First-principles data

1. CaRh6P4 [P-6m2]: DFT-r2SCAN unscreened Drude plasma frequency ħω_p 2.90 eV, smallest eigenvalue of the unscreened plasma frequency tensor 2.85 eV, energy of the lowest plasmon mode 20.24 eV, fraction of incident sunlight absorbed by an opaque specimen 49 %, visible light transmission (VLT) through a 10 nm film 22 %, hyperbolic bandwidth 0.00 eV
2. Hf3Zr3NbN8 [R-3m]: DFT-r2SCAN unscreened Drude plasma frequency ħω_p 4.78 eV, smallest eigenvalue of the unscreened plasma frequency tensor 4.68 eV, energy of the lowest plasmon mode 2.39 eV, width Δ(ħω) of the transparency band above the plasmon 0.01 eV, Q_LSP (−ε′/ε″) at 633 nm 3.1, fraction of incident sunlight absorbed by an opaque specimen 32 %
3. Pd14AgSb [P4/mmm]: DFT-r2SCAN unscreened Drude plasma frequency ħω_p 3.90 eV, smallest eigenvalue of the unscreened plasma frequency tensor 3.61 eV, Q_LSP (−ε′/ε″) at 633 nm 0.61, fraction of incident sunlight absorbed by an opaque specimen 30 %, visible light transmission (VLT) through a 10 nm film 23 %, hyperbolic bandwidth 0.00 eV
4. SrRuSn4 [I4/mcm]: DFT-r2SCAN unscreened Drude plasma frequency ħω_p 2.23 eV, smallest eigenvalue of the unscreened plasma frequency tensor 1.72 eV, energy of the lowest plasmon mode 13.57 eV, fraction of incident sunlight absorbed by an opaque specimen 52 %, visible light transmission (VLT) through a 10 nm film 37 %, hyperbolic bandwidth 0.10 eV
5. Y3IrPt2Zn3 [P-62m]: DFT-r2SCAN unscreened Drude plasma frequency ħω_p 3.49 eV, smallest eigenvalue of the unscreened plasma frequency tensor 3.06 eV, energy of the lowest plasmon mode 13.81 eV, Q_LSP (−ε′/ε″) at 633 nm 0.61, fraction of incident sunlight absorbed by an opaque specimen 39 %, visible light transmission (VLT) through a 10 nm film 36 %
6. EuCd [Pm-3m]: DFT-r2SCAN unscreened Drude plasma frequency ħω_p 3.84 eV, energy of the lowest plasmon mode 6.40 eV, Q_LSP (−ε′/ε″) at 633 nm 0.19, fraction of incident sunlight absorbed by an opaque specimen 42 %, visible light transmission (VLT) through a 10 nm film 39 %, interband ε2 averaged over 800–2500 nm 33
7. W2Rh [I4/mmm]: DFT-r2SCAN unscreened Drude plasma frequency ħω_p 5.96 eV, smallest eigenvalue of the unscreened plasma frequency tensor 5.55 eV, Q_LSP (−ε′/ε″) at 633 nm 0.01, fraction of incident sunlight absorbed by an opaque specimen 36 %, visible light transmission (VLT) through a 10 nm film 12 %, hyperbolic bandwidth 0.00 eV
8. Ba2LaRh9 [R-3m]: DFT-r2SCAN unscreened Drude plasma frequency ħω_p 3.28 eV, smallest eigenvalue of the unscreened plasma frequency tensor 2.31 eV, energy of the lowest plasmon mode 10.50 eV, Q_LSP (−ε′/ε″) at 633 nm 0.27, fraction of incident sunlight absorbed by an opaque specimen 35 %, visible light transmission (VLT) through a 10 nm film 20 %
9. Sc5Rh4Si6 [Immm]: DFT-r2SCAN unscreened Drude plasma frequency ħω_p 2.65 eV, smallest eigenvalue of the unscreened plasma frequency tensor 1.56 eV, energy of the lowest plasmon mode 18.83 eV, fraction of incident sunlight absorbed by an opaque specimen 50 %, visible light transmission (VLT) through a 10 nm film 27 %, hyperbolic bandwidth 0.00 eV
10. RhIrSi [F-43m]: DFT-r2SCAN unscreened Drude plasma frequency ħω_p 8.41 eV, energy of the lowest plasmon mode 13.35 eV, Q_LSP (−ε′/ε″) at 633 nm 0.89, fraction of incident sunlight absorbed by an opaque specimen 25 %, visible light transmission (VLT) through a 10 nm film 35 %, interband ε2 averaged over 800–2500 nm 21
11. Cu2AgZn2 [C2/m]: DFT-r2SCAN unscreened Drude plasma frequency ħω_p 8.96 eV, smallest eigenvalue of the unscreened plasma frequency tensor 8.02 eV, energy of the lowest plasmon mode 10.09 eV, Q_LSP (−ε′/ε″) at 633 nm 4.8, fraction of incident sunlight absorbed by an opaque specimen 17 %, visible light transmission (VLT) through a 10 nm film 51 %
12. ScNiZn4 [Pmma]: DFT-r2SCAN unscreened Drude plasma frequency ħω_p 4.34 eV, smallest eigenvalue of the unscreened plasma frequency tensor 3.21 eV, energy of the lowest plasmon mode 13.33 eV, Q_LSP (−ε′/ε″) at 633 nm 0.27, fraction of incident sunlight absorbed by an opaque specimen 36 %, visible light transmission (VLT) through a 10 nm film 25 %